At the HSE06 hybrid DFT level, AgInSnO4 [I-4] (remark: without LO-TO splitting) shows a top optical phonon of 742 cm-1.
According to r2SCAN meta-GGA, ZrHfSn [P4/nmm] has a density of 9.469 g/cm³, a mean distance to the nearest neighbour of 2.950 Å, a lattice constant a of 4.143 Å, a lattice constant c of 7.936 Å and a mean distance from the Hf site to its 8 nearest neighbours of 2.974 Å.
At the PBEsol+SOC level, KPbIrH6 [No. 156] shows a theoretical smallest direct gap of 1.968 eV.
At the SevenNet-l3i5 (machine-learned potential) level, Zr2VTa [No. 166] (remark: not the ground state) shows an elastic Debye temperature of 189.7 K.
At the HSEsol level, Ta2Ru [No. 139] (remark: without LO-TO splitting) shows a top optical phonon of 217 cm-1.
According to DFT (PBEsol), Hf4SiC2As [No. 187] (with the lattice vectors of Ti4SiC2As) has a resistivity from phonons at 300 K (in the basal plane) of 17.68 μΩ cm, a resistivity from phonons at 300 K (along c) of 24.14 μΩ cm, an electron-phonon coupling constant λ of 0.295 and an electrons' mean free path at 300 K of 10.92 nm.
According to DFT (PBEsol), IrNi5 [No. 65] ((010) biaxial strain, ε∥ = -2.25%, ε⊥ = 0) (remark: without LO-TO splitting) has a top optical phonon of 315 cm-1.
According to r2SCAN meta-GGA, anti-B-sesquioxide-type Mg3N2 [C2/m] has a lowest optical phonon at the zone centre (negative if imaginary) of 127.0 cm⁻¹.
According to r2SCAN meta-GGA, Ta2VPd9 [No. 164] has a volume of 15.1 Å³/atom.
At the SG4 level, Hg2SnSiAs4 [I-4] (+1% biaxial strain in the (001) plane) shows an energy relative to the unstrained cell of 1.104 meV/atom and a mean in-plane stress, positive in tension of 0.681 GPa.
At the HISS level, MoSi2-type Cr2Al ((110)-plane biaxial strain: -0.8%) shows a theoretical band gap of 0.00 eV.
At the PET-MAD-S 1.6 (machine-learned potential) level, TiHfCAs [No. 186] (remark: without LO-TO splitting) shows a top optical phonon of 554 cm-1.